Simulation summary

compound & symmetry & functional & formation energy [eV per atom] \\
\hline
Nb$_8$CuNi$_3$ & C2/m & DFT (r2SCAN) & -0.1 \\